Simulation summary

Q: What does HSE06 give for Cu₃AgSi₂S₂Se₄ in P1?
A: The ΔH_mix relative to Cu₂SiSSe₂ (Cmc21) and Ag₂SiSSe₂ (Cmc21) is 7.170 meV atom⁻¹.